First-principles data

With AM05, we obtain for a neutral Ru monovacancy in Fe1 O6 Ru1 Sr2 [C2/m, #12] (40-site supercell) (remark: doubtful: the moment doesn't fit the electron count, so bands are partly filled on this k-mesh) a cell spin magnetic moment of 18.91 μ_B and a largest on-site spin moment of 2.835 μ_B. With r2SCAN, we obtain for P substituting for C in trigonal silver fulminate (AgNCO) [R-3] (1 in 6) (remark: doubtful) a cell spin magnetic moment of 0.500 μ_B and a largest on-site spin moment of 0.176 μ_B.